{"compound": "KNa3Zr2Se6", "space_group": "C2/m", "method": "r2SCAN+rVV10", "energy of formation [eV/atom]": -1.53}
{"compound": "Mg8In2Sb", "space_group": "#12", "method": "DFT (r2SCAN)", "energy of formation [eV/atom]": -0.11}
{"compound": "K2NaVBr6", "space_group": "#225", "method": "r2SCAN+U+rVV10", "energy of formation [eV/atom]": -1.54}
{"compound": "La2NiIr4P3", "space_group": "#115", "method": "DFT (r2SCAN)", "energy of formation [eV/atom]": -0.98}
{"compound": "LuRu", "space_group": "Pm-3m", "method": "DFT (r2SCAN)", "energy of formation [eV/atom]": -0.45}
{"compound": "NaPuBe2H8", "space_group": "#147", "method": "DFT (r2SCAN)", "energy of formation [eV/atom]": -0.31}
{"compound": "Nb3Rh2In3", "space_group": "P-62m", "method": "DFT (r2SCAN)", "energy of formation [eV/atom]": -0.28}
{"compound": "CsNa2AlSb2", "space_group": "#72", "method": "r2SCAN+rVV10", "energy of formation [eV/atom]": -0.50}
{"compound": "Li3Zn2", "space_group": "#166", "method": "DFT (r2SCAN)", "energy of formation [eV/atom]": -0.17}
{"compound": "Y5Co5In", "space_group": "#63", "method": "DFT (r2SCAN)", "energy of formation [eV/atom]": -0.16}
{"compound": "SrMg3Rh", "space_group": "#11", "method": "DFT (r2SCAN)", "energy of formation [eV/atom]": -0.21}
{"compound": "C8H8ClN3O5Ru", "space_group": "#2", "method": "r2SCAN+rVV10", "energy of formation [eV/atom]": -0.43}
{"compound": "Na4CoPoO6", "space_group": "#13", "method": "r2SCAN+U", "energy of formation [eV/atom]": -1.54}
{"compound": "EuAl2Ge2", "space_group": "#164", "method": "DFT (r2SCAN)", "energy of formation [eV/atom]": -0.51}
{"compound": "K4TlLa3S8", "space_group": "#166", "method": "r2SCAN+rVV10", "energy of formation [eV/atom]": -1.80}
{"compound": "Cu2TiSe3", "space_group": "#11", "method": "r2SCAN+rVV10", "energy of formation [eV/atom]": -0.73}
{"compound": "ordered IrGe0.5Si0.5", "space_group": "#11", "method": "DFT (r2SCAN)", "energy of formation [eV/atom]": -0.53}
{"compound": "CaNi9Si2", "space_group": "#141", "method": "DFT (r2SCAN)", "energy of formation [eV/atom]": -0.35}
{"compound": "Rb2MnBr3Cl", "space_group": "#40", "method": "r2SCAN+U+rVV10", "energy of formation [eV/atom]": -1.75}
{"compound": "Mg3Rh2Pd", "space_group": "#123", "method": "DFT (r2SCAN)", "energy of formation [eV/atom]": -0.58}
{"compound": "AgNpBr5", "space_group": "#15", "method": "r2SCAN+rVV10", "energy of formation [eV/atom]": -1.23}
{"compound": "ZnAl2TeSe3", "space_group": "P1", "method": "r2SCAN+rVV10", "energy of formation [eV/atom]": -0.86}
{"compound": "KNaCuP", "space_group": "#11", "method": "DFT (r2SCAN)", "energy of formation [eV/atom]": -0.44}
{"compound": "TiPd4Sn", "space_group": "#12", "method": "DFT (r2SCAN)", "energy of formation [eV/atom]": -0.57}
{"compound": "La(OH)2I", "space_group": "#11", "method": "DFT (r2SCAN)", "energy of formation [eV/atom]": -2.08}
{"compound": "Hf5CuPb3", "space_group": "#193", "method": "DFT (r2SCAN)", "energy of formation [eV/atom]": -0.18}
{"compound": "Mo6PtGa", "space_group": "#200", "method": "DFT (r2SCAN)", "energy of formation [eV/atom]": -0.15}
{"compound": "Tl2GeCl4", "space_group": "#139", "method": "r2SCAN+rVV10", "energy of formation [eV/atom]": -1.07}
{"compound": "C12H16Cl5N2Sb", "space_group": "#2", "method": "r2SCAN+rVV10", "energy of formation [eV/atom]": -0.30}
{"compound": "C14H21NO3Si", "space_group": "P-1", "method": "r2SCAN+rVV10", "energy of formation [eV/atom]": -0.16}
{"compound": "Th3PbC2", "space_group": "P63/mmc", "method": "DFT (r2SCAN)", "energy of formation [eV/atom]": -0.50}
{"compound": "Tl3Bi2NpTe6", "space_group": "#12", "method": "r2SCAN+rVV10", "energy of formation [eV/atom]": -0.56}